The band of the bend of CH bonded to two C and Hf (mixed with the Si-O stretch of OH bonded to Si; the 5th highest in wavenumber of 6 such; 5 modes per cell) at the reacting site after the step O-H* + HfCp2Cl2 → O-Hf(C5H5)2Cl* + HCl on α-cristobalite SiO2(101) surface with 4.9 single silanol groups per nm² (1.6 nm² surface cell) was studied in rev-vdW-DF2 (remark: such values missed their lab check in r2SCAN+rVV10; the product may have lower forms), where its intensity-weighted band centre (harmonic) equals 905 1/cm.